Meep, on r²SCAN gives CrB (#63) a 193 nm extinction ratio as a wire-grid polarizer of 22.6 dB and a WGP transmission T (λ = 193 nm) of 31 %. r2SCAN gives Sm2Rh3Ga9 (Cmcm) a density of 8.75 g cm⁻³, a ΔE vs. competing phases of -53 meV atom⁻¹ and a DOS(EF) of 0.29 per eV per atom.